Simulation summary

We ran PET-MAD-S 1.6+D3(BJ) (machine-learned potential) on TaNbO<sub>5</sub> in Pmn2<sub>1</sub> (ε<sub>biax</sub> = +1.5% in the (010) plane) and found that its ΔE vs. the undeformed cell is 8.158 meV/atom and its average of the two in-plane principal stresses (tension taken as positive) is 6.144 GPa.
When Fe<sub>2</sub>CoPd in Cmmm (ε<sub>biax</sub> = -1% in the (010) plane) is calculated with PBEsol (remark: doubtful), the ΔE vs. the undeformed cell is 0.837 meV/atom.
When Sb<sub>2</sub>Te<sub>3</sub> in R-3m (ε<sub>biax</sub> = -1.5% in the (0001) plane) is calculated with r²SCAN+rVV10, the ΔE vs. the undeformed cell is 3.641 meV/atom and the average of the two in-plane principal stresses (tension taken as positive) is -1.192 GPa.
When a nanosheet of BiSbS<sub>3</sub> (biaxial in-plane strain ε = +2.4%) is calculated with PET-MAD-S 1.6 (machine-learned potential), the ΔE vs. the undeformed cell is 4.692 meV/atom and the avg. in-plane σ<sub>2D</sub> (tension > 0) is 1.040 N/m.
When TiV<sub>4</sub>Si<sub>3</sub> in I4/mcm (ε<sub>biax</sub> = -2.4% in the (001) plane) is calculated with r²SCAN, the ΔE vs. the undeformed cell is 21.93 meV/atom and the average of the two in-plane principal stresses (tension taken as positive) is -10.88 GPa.
When GeSi<sub>5</sub>N<sub>8</sub> in I-4 (ε<sub>biax</sub> = +4.5% in the (100) plane) is calculated with PET-OMat-S (machine-learned potential), the ΔE vs. the undeformed cell is 44.97 meV/atom and the average of the two in-plane principal stresses (tension taken as positive) is 15.77 GPa.
When Cu2CdTiTe4 in I-42m (-1% uniaxial strain along [110]) is calculated with PBE, the ΔE vs. the undeformed cell is 0.386 meV/atom and the applied uniaxial stress (σ > 0 for tension) is -0.394 GPa.
We ran PBEsol on SrBiO<sub>3</sub> in P2<sub>1</sub>/c (ε<sub>biax</sub> = +4.5% in the (001) plane) and found that its ΔE vs. the undeformed cell is 41.08 meV/atom and its average of the two in-plane principal stresses (tension taken as positive) is 9.213 GPa.
When Ba2Ag2PBi in P-6m2 (+1.5% biaxial strain in the (11-20) plane) is calculated with PET-MAD-S 1.6 (machine-learned potential), the ΔE vs. the undeformed cell is 2.615 meV/atom and the average of the two in-plane principal stresses (tension taken as positive) is 0.940 GPa.
We ran MACE-MPA-0 (machine-learned potential) on Hf<sub>3</sub>ZrO<sub>8</sub> in Pmm2 (+2.4% equibiaxial strain in (100), other strain components zero) and found that its ΔE vs. the undeformed cell is 13.25 meV/atom and its average of the two in-plane principal stresses (tension taken as positive) is 7.228 GPa.
We ran PBEsol on α-cristobalite SiO<sub>2</sub> in P4<sub>1</sub>2<sub>1</sub>2 (uniaxial strain ∥ [001]: -1.5%) and found that its ΔE vs. the undeformed cell is 0.490 meV/atom and its applied uniaxial stress (σ > 0 for tension) is -0.611 GPa.
We ran PET-MAD-S 1.6 (machine-learned potential) on GaB4P5 in Cm (+3.6% shear strain between [001] and [010]) and found that its ΔE vs. the undeformed cell is 5.812 meV/atom and its shear stress τ is 3.995 GPa.
We ran WC on fluorite CdF2 in Fm-3m (-2.4% biaxial strain in the (001) plane) (remark: doubtful: it includes the strain energy of another functional's geometry) and found that its ΔE vs. the undeformed cell is 9.273 meV/atom.
When Ba<sub>2</sub>HfZrO<sub>6</sub> in P4/mmm (uniaxial strain ∥ [001]: +1.5%) is calculated with PET-MAD-S 1.6+D3(BJ) (machine-learned potential), the ΔE vs. the undeformed cell is 2.943 meV/atom and the applied uniaxial stress (σ > 0 for tension) is 4.205 GPa.
When GaSb in I-4m2 (uniaxial strain ∥ [110]: -0.75%) is calculated with PET-MAD-S 1.6 (machine-learned potential), the ΔE vs. the undeformed cell is 0.452 meV/atom and the applied uniaxial stress (σ > 0 for tension) is -0.798 GPa.
We ran PBE on Cu<sub>2</sub>InAlO<sub>4</sub> in P-3m1 (uniaxial strain ∥ [1-100]: +1.2%) and found that its ΔE vs. the undeformed cell is 0.714 meV/atom and its applied uniaxial stress (σ > 0 for tension) is 1.601 GPa.